When the reaction O-[C6H15Si]* + HfCp(NMe2)3 → O-Hf(C5H5)(NMe2)2* + [C6H15Si]NMe2 (HfCp(NMe2)3 = (cyclopentadienyl)tris(dimethylamido)hafnium) at a full inhibitor layer of butyl(dimethylamino)dimethylsilane (bound by SiMe2(nBu)(NMe2) + H* → SiC6H15* + C2H7N; 2.1 per nm²) on amorphous SiO2 with 4.1 OH per nm² (1.45 nm² cell) is calculated with rev-vdW-DF2//r2SCAN+rVV10 (remark: not checked against measurements; a higher saddle may lie on the way; from a constrained structure, not a true saddle; one patch of a glass that a learned potential made; the slab has a lower form), the transition-state energy referenced to the reactants at infinite separation is 2.44 eV and the activation barrier from the adsorbed state is 3.15 eV.